{"compound": "Ca4Au5Si3", "space_group": "Cm, No. 8", "system": "neutral interstitial C (C_i), 36-atom cell", "method": "HSE06 hybrid DFT", "density of states within about 0.4 eV of the Fermi level [states/eV per atom]": 0.275}